First-principles data

Be3(PO4)2 (space group C2/c) by DFT (r2SCAN) => theoretical minimum direct energy gap 7.51 eV